Computed values

Calculations on LuTbMn4 (space group F-43m) with PBEsol yield a near-Fermi-level density of states (DOS, window half-width ≈ 0.2 eV) of 2.030 states/eV per atom, a spin polarization P close to the Fermi level of -57.05 % and a maximum spin magnetic moment on a single atom of 5.999 μ_B.

Calculations on Sr2ZrRuO6 (space group I4/m) (ε_biax = +1% in the (001) plane) with PBEsol yield a near-Fermi-level density of states (DOS, window half-width ≈ 0.2 eV) of 0.261 states/eV per atom, a spin polarization P close to the Fermi level of -93.67 %, a maximum spin magnetic moment on a single atom of 1.060 μ_B, an energy relative to the unstrained structure of 2.447 meV per atom and a mean in-plane normal stress in the tension-positive convention of 3.236 GPa.